[r2SCAN+rVV10] α-AlF3(01-12) with one added AlF3 unit, ligand transfer F* + Si(CH3)4 → CH3* + SiF(CH3)3, which hands CH3 to the added Al atom (originally bonded to 5 F), 1.92 nm² cell (remark: the product has a lower form): zero-point correction to the reaction energy (from the separated reactants to the separated products) = -0.04 eV
[DFT (r2SCAN)] amorphous mixed oxide of indium, gallium and zinc in the atomic proportions 2:2:1, In atom (bonded to 5 O at 2.05 to 2.25 Å), sample 8, generated by quenching, no defect introduced (remark: such values missed their lab check, which had only other elements; a learned potential made the glass; the sign means little, as η is near 1): quadrupole coupling C_Q of ¹¹⁵In = 215 MHz, field-gradient asymmetry η = 0.93
[LAK + Landauer transport] Σ57 (558)[1-10] symmetric tilt grain boundary in bcc W (remark: the same calculation in r2SCAN missed its lab check): specific resistance = 1.45 fΩ m², mean electron reflection probability = 51.4 %, Landauer conductance per area = 0.3542 ×10¹⁵ S/m²
[DFT (PBEsol)] polar o-ZrO2 with 6.25% of the cations replaced by Sc and 1.56% of the O sites left vacant as compensation, single-domain (001) epitaxial film at +1% in-plane biaxial strain, single Zr30Sc2O63 SQS, 1 ∥ long axis, 3 ∥ polarization defined relative to the fluorite phase (remark: not checked against measurements): elastic constant C44 = 74 GPa, elastic constant C55 = 70 GPa, elastic constant C66 = 100 GPa
[DFT (PBEsol)] zinc blende Al0.75Sc0.25N with Gd on 8.33% of the cation sites, stress-free, one quasi-random Al32Sc12Gd4N48 cell (remark: the same calculation in HSE06 missed its lab check; 4f levels left out): theoretical band gap (counting any defect levels) = 2.6 eV
[r2SCAN-D4//ωB97X-D3(BJ)] gaseous CF3SO3H, name: trifluoromethanesulfonic acid (remark: this method's mean absolute error is over its lab check's limit): vertical ionization energy = 12.02 eV
[DFT (PBEsol)] HfSb2 (P4/nmm), r2SCAN structure: mean Fermi velocity = 6.81 ×10⁵ m/s
[rev-vdW-DF2//r2SCAN+rVV10] (2×1)-reconstructed Si0.5Ge0.5(100) surface with every dimer atom capped by a single Cl, after adsorbing 6.5 × 10¹⁴ O atoms/cm², reaction H2O(g) → O(surface) + H2(g), 1.23 nm² slab cell (remark: r2SCAN+rVV10 missed its lab check on metals; a rebuilt layer, which a real surface needn't reach; one random arrangement of the alloy): mean reaction energy (from zero up to this coverage) = -1.31 eV
[DFT (r2SCAN)] cobalt monosilicide (CoSi) (P2_13), isolated [100] wire in vacuum, 1.08 nm in diameter,, Co19Si19 per period, 38 atoms in total: share of the bulk's bonds lost in the ideal cut (bonds of up to 2.75 Å) = 22 %, share of undercoordinated atoms in the ideal cut = 63 %
[PBEsol ΔSCF on r2SCAN+rVV10 geometries] amorphous Si3N4 with 4.3 F and 4.3 NH per nm², surface N atom (bonded to 3 Si; 2.1 Å below the surface's top heavy atom; one of 11 alike) (remark: its lab check passed, but had no case like this; one small patch, and a learned potential made the glass; the surface is metastable, as it has a lower form): core-level N 1s binding energy (from the vacuum level, calibrated to one measured line) = 403.26 eV, core-level N 1s binding-energy shift (relative to the substrate's own line) = 0.33 eV
[DFT (r2SCAN)] Sigma 17 (410)[001] symmetric tilt CSL boundary in niobium (BCC) (remark: not checked against measurements; may depend on the cell's size): work of separation to the crystal's plain, relaxed faces = 3.73 J/m²
[DFT (r2SCAN)] amorphous mixed oxide of indium, gallium and zinc in the atomic proportions 1:3:6, Zn atom (neighbours O at 1.87, 1.96 and 1.98 Å; nearest metal Ga at 3.02 Å; 1.94 Å from the defect) with the most spin in its sphere at an O vacancy (charge +1; the missing O was bonded to 1 In, 2 Ga and 1 Zn; nearest metals Ga at 1.7 Å, Zn at 1.9 Å, In at 2.5 Å, Ga at 2.7 Å and Ga at 3.0 Å) (remark: not checked against measurements; a learned potential made the glass; it may ionize in a larger cell; the isotropic part lacks core polarization; this form is never the stable one in HSE06): isotropic ⁶⁷Zn hyperfine coupling = 226 MHz, principal ⁶⁷Zn hyperfine value (smallest in size) = 219 MHz, principal ⁶⁷Zn hyperfine value (middle in size) = 220 MHz, principal ⁶⁷Zn hyperfine value (largest in size) = 240 MHz
[ωB97M-V//ωB97X-D3(BJ)] gaseous SiI4, name: silicon tetraiodide: change in the cation's energy on relaxing from the neutral's geometry (the cation is rearranged) = -0.49 eV, change in the anion's energy on relaxing from the neutral's geometry = -0.84 eV
[harmonic transition-state theory on rev-vdW-DF2] the reaction Ir(hfac)(CO)* → Ir(CO)* + hfac* on Ir(111), hfac: hexafluoroacetylacetonate (remark: this method missed its lab check on barriers; DFT didn't follow the whole path): log10 of the forward rate constant in s⁻¹ (200 °C) = 5.7, log10 of the forward rate constant in s⁻¹ (300 °C) = 6.9, log10 of the forward rate constant in s⁻¹ (400 °C) = 7.8, log10 of the backward rate constant in s⁻¹ (300 °C, per site at unit coverages) = 8.9
[HSE06-D3(BJ)//r2SCAN+rVV10] a-WO3 with 4.1 OH/nm² (W native oxide model), reaction Ru(tmm)(CO)3 → Ru(tmm)(CO)2* + CO (Ru(tmm)(CO)3 = tricarbonyl(trimethylenemethane)ruthenium) at a full inhibitor layer of (dimethylamino)trimethylsilane (bound by SiMe3(NMe2) + H* → SiC3H9* + C2H7N; 2.7 per nm²), less one molecule per cell,, in-plane cell area 1.46 nm² (remark: not checked against measurements; one patch of a glass that a learned potential made): reaction energy (from the separated reactants to the adsorbed products) = 0.63 eV, reaction energy (from the separated reactants to the separated products) = 0.79 eV
[r2SCAN+rVV10//rev-vdW-DF2] W((CH3)3CN)2(N(CH3)2)2 adsorbed on Si-terminated tetragonal WSi2(112) (remark: the same calculation in rev-vdW-DF2 missed its lab check on binding energies): harmonic free energy of adsorption at 10 Pa (200 °C) = -1.23 eV, harmonic free energy of adsorption at 10 Pa (300 °C) = -0.84 eV, harmonic free energy of adsorption at 10 Pa (400 °C) = -0.45 eV
[DFT (r2SCAN)] amorphous In-Ga oxide (In:Ga = 3:1), O atom (bonded to 3 In and 1 Ga at 1.91 to 2.28 Å), defect-free, quenched sample 2 (remark: such values missed their lab check; a learned potential made the glass): quadrupole coupling C_Q of ¹⁷O = 2.87 MHz, field-gradient asymmetry η = 0.41
[r2SCAN+rVV10] atomic N adsorbed on bare TiN(111), ending in Ti, surface coverage 1.08 /nm² (remark: this method missed its lab check; the slab's magnetism is unchecked; the slab's magnetism is probably much exaggerated): adsorption energy (negative if bound) = -7.66 eV, adsorption energy (against half a free N2 molecule) = -2.87 eV
[r2SCAN+rVV10] initially bare GaN(10-10) surface at HF coverage of 4.1 nm⁻², 0.99 nm² slab cell (remark: from a provisional projection): mean ICOHP of the intact back bonds to N before the modification (surface Ga bonded to 1 F of the added atoms) = -6.69 eV, mean ICOHP of the intact back bonds to N after the modification (surface Ga bonded to 1 F of the added atoms) = -5.61 eV
[transition-state theory on rev-vdW-DF2//r2SCAN+rVV10] H-terminated Si(001)-(2×1) stepped surface whose SB step edges are rebonded, reaction Si3H8(g) + H* → SiH3* + Si2H6(g) (exchange with a surface group; the molecule's Si atom gives one of its own H atoms to the leaving group, and takes the surface's) at a surface Si atom that is rebonded to a step, in-plane supercell area 4.73 nm² (remark: not checked against measurements; a lower path may exist): log10 of the rate of crossing the barrier in s⁻¹ (from the gas at 1 Torr, per free site, 400 °C) = -9.0, log10 of the rate of crossing the barrier in s⁻¹ (from the gas at 1 Torr, per free site, 600 °C) = -6.6, log10 of the rate of crossing the barrier in s⁻¹ (from the gas at 1 Torr, per free site, 800 °C) = -5.1, log10 of the rate of crossing the barrier in s⁻¹ (from the gas at 1 Torr, per free site, 1000 °C) = -4.0, log10 of the rate constant of crossing the barrier in s⁻¹ (from the adsorbed state, 400 °C) = -0.3, log10 of the rate constant of crossing the barrier in s⁻¹ (from the adsorbed state, 600 °C) = 2.6
[r2SCAN+rVV10] dried amorphous SiO2, with strained, exposed Si and 1.4 free OH per nm², reaction O-H* + Ge2H6 → O-GeH2(GeH3)* + H2, 1.45 nm² cell (remark: this method missed its lab check on barriers; one patch of a glass that a learned potential made; the slab has a lower form): activation barrier (from the adsorbed state) = 2.02 eV, transition-state energy (relative to the separated reactants) = 1.50 eV
[ωB97M-V//r2SCAN+rVV10] amorphous HfO2 with 6.7 F/nm², reaction Hf* + 4 F* + 4 Hacac(g) → Hf vacancy + Hf(acac)4(g) + 4 HF(g) at a top Hf atom (originally bonded to 5 F and 1 O), 1.19 nm² slab cell (remark: r2SCAN+rVV10 missed its lab check on which materials etch; one patch of a glass that a learned potential made; the surface is metastable, as it has a lower form): overall reaction energy per atom removed = 4.05 eV
[LAK on r2SCAN geometries] underdense amorphous InGaZnO4 of density 5.53 g/cm³, O atom (bonded to 2 Ga and 1 Zn at 1.85 to 1.99 Å), sample 1, generated by quenching, no defect introduced (remark: such values missed their lab check; a learned potential made the glass): quadrupole coupling C_Q of ¹⁷O = 4.41 MHz
[DFT (PBEsol)] YAu2 intermetallic (I4/mmm) (remark: not checked against measurements): electron-phonon coupling constant λ = 0.202, transport electron-phonon coupling constant λ_tr (along a) = 0.227, transport electron-phonon coupling constant λ_tr (along c) = 0.189, logarithmic average phonon energy ω_log = 9.85 meV
[r2SCAN+rVV10] diffusion of the Si self-interstitial in bulk C54 TiSi2 (remark: the same calculation in r2SCAN missed its lab check): migration barrier = 0.07 eV
[B2GP-PLYP-D3(BJ)//ωB97X-D3(BJ)] the gas-phase dissociative ionization e⁻ + Cr(CO)5 → Cr(CO)4⁺ + CO + 2 e⁻ (remark: this method's mean absolute error is over its lab check's limit; a ground state's spin is unsure): thermochemical threshold energy at 0 K = 9.73 eV
[CCSD(T)//ωB97X-D3(BJ)] gas-phase electron-impact dissociative ionization e + TeS2 → TeS⁺ + S + 2e (remark: not checked against measurements; spin-contaminated): thermochemical threshold energy at 0 K = 11.08 eV
[CCSD(T)//ωB97X-D3(BJ)] the gas-phase dissociative electron attachment e⁻ + In(SH) → In⁻ + SH (remark: not checked against measurements; an atom's spin-orbit lowering may be too small): thermochemical threshold energy at 0 K = 2.89 eV
[ωB97M-V/SMD//B3LYP-D4 with 12 explicit outer waters and a learned potential's vibrations] the aqueous conversion of [Fe(C2H6O2)(H2O)4]³⁺ (octahedral, sextet, ligand bound by 2 alcohol OH, protonated at coordinated alcohol O ×2) to [Fe(C2H6O2)(H2O)5]³⁺ (octahedral, sextet, ligand bound by 1 alcohol OH, protonated at alcohol O and coordinated alcohol O), balanced by liquid water; ligand, in any protonation state: ethylene glycol (remark: not checked against measurements; unsure by about 10 kJ/mol): standard Gibbs energy change at 25 °C = 8.0 kJ/mol
[DFT (r2SCAN)] tantalum (Ta) (Im-3m), relaxed [111] tensile loading at a fixed hydrostatic pressure of −2 GPa, stress and strain measured from equilibrium at that pressure: volume change (at 1% tensile strain) = 0.3 %, volume change (at 2.5% tensile strain) = 0.9 %, volume change (at 5% tensile strain) = 1.8 %, volume change (at 7.5% tensile strain) = 2.5 %, volume change (at 8.8% tensile strain) = 2.6 %
[ωB97M-V//PBE0-D3(BJ)] the gas-phase reaction Al(OtBu)3 + NH3 → Al(NH2)(OtBu)2 + tBuOH (remark: not checked against measurements; the saddle lies below the separated products; the reactants first form a complex; the barrier from the reactants' complex may be much higher): activation enthalpy at 298 K (one step, from separated reactants) = -34.5 kJ/mol, Gibbs energy of activation at 298 K and 1 bar (one step, from separated reactants) = 11 kJ/mol, Gibbs energy of activation at 500 K and 1 bar (one step, from separated reactants) = 42 kJ/mol, Gibbs energy of activation at 700 K and 1 bar (one step, from separated reactants) = 72 kJ/mol
[r2SCAN ΔSCF on r2SCAN+rVV10 geometries] Mo(110)-(2×1) with 0.5 ML of O in threefold hollow sites, surface Mo atom (bonded to O and 10 Mo, and to C of the adsorbate; 1.0 Å below the adsorbate-free surface's top heavy atom) beside reacted GaEt3 (split into C4H10Ga (on O) and C2H5 (on Mo)), at a coverage of 0.89/nm² (remark: its lab check passed, but had no case like this; other products may be lower): core-level Mo 3d5/2 binding energy (from the Fermi level, calibrated to one measured line) = 228.18 eV, core-level Mo 3d5/2 binding-energy shift (relative to the substrate's own line) = 0.28 eV, initial-state part of the Mo 3d5/2 shift (relative to the substrate's own line) = 0.36 eV, final-state (screening) part of the Mo 3d5/2 shift (relative to the substrate's own line) = -0.08 eV